Computed values

According to r²SCAN+rVV10, a surface Ru atom (bonded to 6 Al and 4 Ru, and to C of the adsorbate; 0.1 Å above the adsorbate-free surface's top heavy atom; one of 2 alike) beside reacted ZnMe2 (split into CH3Zn (on Ru) and CH3 (on Al and Ru)) on clean (110) surface of RuAl (adsorbate coverage of 1.00 per nm²) (remark: other products may be lower) has a shortest bond length Ru-Al of 2.55 Å, a longest bond length Ru-Al of 2.65 Å, a shortest bond length Ru-Ru of 2.93 Å, a longest bond length Ru-Ru of 3.04 Å and a bond length Ru-C (to the adsorbate) of 2.27 Å.